## TiCl adsorbed on C54-TiSi<sub>2</sub>(111) with Si termination
rev-vdW-DF2 results
shortest bond from adsorbate Ti to surface Si: 2.57 Å
shortest bond from adsorbate Ti to surface Ti: 2.71 Å
Ti-Cl bond length within the adsorbate: 2.22 Å

## reaction Ti(N(CH3)2)2(C2H5)Cl* → Ti(N(CH3)2)2(C2H4)Cl* + H* on Al-terminated γ-TiAl(110)
RPBE//rev-vdW-DF2 results
remark: this method puts whole depositions too far uphill
reaction energy (each species adsorbed separately): 0.20 eV

## V_O–2H complex near the interface of a-Al<sub>2</sub>O<sub>3</sub> on a-InGa<sub>3</sub>Zn<sub>2</sub>O<sub>8</sub>, 1.1 Å from interface 1 on the amorphous InGa<sub>3</sub>Zn<sub>2</sub>O<sub>8</sub> side
HSE06 results
remark: one site in one model; one charge is only metastable; includes a wider rearrangement of the stack; this method missed its lab check
transition level above valence band of amorphous InGa3Zn2O8 (+2/+1): 5.68 eV

## α-cristobalite SiO<sub>2</sub>(101) with a surface fluorine density of 4.9 nm⁻², etch step (*O)2SiF2 + CH3F(g) → (*O)SiF3 + *OCH3 (CH3F breaking the Si-O back bond; once the site has reacted with 1 HF), 1.63 nm² slab model
transition-state theory on rev-vdW-DF2//r2SCAN+rVV10 results
remark: r2SCAN+rVV10 missed its lab check on barriers
log10 of the rate of crossing the barrier in s⁻¹ (from the gas at 1 Torr, per free site, 25 °C): -36.0
log10 of the rate of crossing the barrier in s⁻¹ (from the gas at 1 Torr, per free site, 250 °C): -19.8
log10 of the rate of crossing the barrier in s⁻¹ (from the gas at 1 Torr, per free site, 600 °C): -10.9
log10 of the rate constant of crossing the barrier in s⁻¹ (from the adsorbed state, 25 °C): -29.7
log10 of the rate constant of crossing the barrier in s⁻¹ (from the adsorbed state, 250 °C): -12.3

## slab model of the orthorhombic Pca21 HfO<sub>2</sub> (011) surface (free-standing, 8 cation layers), 1×2 slab, polar c axis, OH⁻ and H⁺ adsorbed on the positive and negative faces respectively, 1 of each per 74 Å² cell
r2SCAN+rVV10 results
remark: not checked against measurements
mean bond length of O bound to 2 cations (at the polarization's negative face): 2.02 Å
mean Bader charge of O bound to 2 cations (at the polarization's negative face): -1.27 e
mean bond length of O bound to 3 cations (at the polarization's negative face): 2.11 Å
mean Bader charge of O bound to 3 cations (at the polarization's negative face): -1.31 e
mean bond length of OH bound to 2 cations (at the polarization's negative face): 2.19 Å
mean Bader charge of OH bound to 2 cations (at the polarization's negative face): -0.70 e

## diamond cubic Si [Fd-3m], Pt<sub>Si</sub>–Sn<sub>Si</sub> complex, total magnetic moment 0 μB for q = 0 and 1 μB for q = -1
HISS results
remark: the spin is unsure; such values missed their lab check
relaxation energy (charge 0, from the geometry of charge -1): 0.13 eV
Huang Rhys factor (charge 0, from the geometry of charge -1): 7.2
effective phonon energy (charge 0, along the 0/-1 configuration coordinate): 19 meV
relaxation energy (charge -1, from the geometry of charge 0): 0.12 eV
Huang Rhys factor (charge -1, from the geometry of charge 0): 7.0
effective phonon energy (charge -1, along the 0/-1 configuration coordinate): 18 meV

## clean (111) surface of rhodium, surface Rh atom (bonded to H and 9 Rh; level with the adsorbate-free surface's top heavy atom; one of 2 alike) beside reacted B2H6 (split into B2H5 (on Rh) and H (on Rh)), surface coverage 1.01 nm⁻²
PBEsol ΔSCF on r2SCAN+rVV10 geometries results
remark: its lab check passed, but had no case like this; other products may be lower
core-level Rh 3d5/2 binding energy (from the Fermi level, calibrated to one measured line): 306.79 eV
core-level Rh 3d5/2 binding-energy shift (relative to the substrate's own line): -0.43 eV

## cyclic C(CH<sub>3</sub>)CH<sub>2</sub>CH<sub>2</sub>CHCH adsorbed on the Si-terminated HfSi(210) surface (lattice parameters b < c < a)
rev-vdW-DF2 results
net Bader charge on the adsorbate: -0.58 e
work function change on adsorption (one adsorbate per 1.07 nm²): -0.76 eV
highest harmonic wavenumber of the adsorbate: 3027 cm-1